Calculated properties

r2SCAN+rVV10 gives initially bare diamond(100), with symmetric dimers (2×1), after adsorbing 1.0 HCl per nm² (1.01 nm² cell) (remark: from a provisional projection; r2SCAN+rVV10's magnetism here may be an artefact) a mean ICOHP per H–C bond, added H with 1 C neighbours of -8.33 eV and a mean ICOBI per H–C bond, added H with 1 C neighbors of 0.91.